Simulation summary

formula, space group, system, method, remark, lattice constant c [Å]
β-GaS, P63/mmc, "I substituting for S, 1 in 16", r2SCAN+D3(BJ), doubtful, 15.71